First-principles data

Compound  Symmetry  Case  Functional  Remark  Energy of substitution [eV]
ScZnRhO4  Imma  lead at the rhodium position (Pb(Rh)), sublattice concentration 1/4  PET-OMat-S+D3(BJ) (machine-learned potential)  -  0.44
YPt2Cu  I4/mmm  Lu substituting for Y, 1 in 8  PBEsol  -  -0.22
NiAl  P-3m1  indium at the aluminum position (In(Al)) (next to 9 Al and 3 Ni), sublattice concentration 1/27  MACE-MPA-0 (machine-learned potential)  -  1.43
ScZrPd4Ga2  P-6m2  gold at the palladium position (Au(Pd)) (next to 3 Ga, 4 Pd, 3 Sc and 1 Zr), sublattice concentration 1/16  r2SCAN  -  0.34
Cr2GaC MAX phase  P6_3/mmc  zirconium at the gallium position (Zr(Ga)), sublattice concentration 1/8  HSE06  doubtful: it includes the strain energy of another functional's geometry  -0.20
Hf3Zr2S4Se6  -  bismuth at the hafnium position (Bi(Hf)) (next to 6 Se) in a sheet, sublattice concentration 1/6  LDA  doubtful: it includes the strain energy of another functional's geometry  4.08
MgSc2In  Fm-3m  zinc at the magnesium position (Zn(Mg)), sublattice concentration 1/8  HSE06  -  -0.51
MgLa2InN  P4/mmm  iron at the magnesium position (Fe(Mg)), sublattice concentration 1/6  r2SCAN  -  1.07
BiInSb2Te6  Cm  I substituting for Te (site 3 of 6), 1 in 18  r2SCAN+D3(BJ)  -  -0.04
GaAl2N2P  P3m1  Pb substituting for Al (site 3 of 4), 1 in 16  HSE06  -  3.96
MgCd2HgS4  I-42m  arsenic at the sulfur position (As(S)), sublattice concentration 1/16  r2SCAN  doubtful  2.48
TiRuP  P31m  tellurium at the phosphorus position (Te(P)) (next to 6 Ru and 3 Ti), sublattice concentration 1/9  MS0  doubtful: it includes the strain energy of another functional's geometry  2.34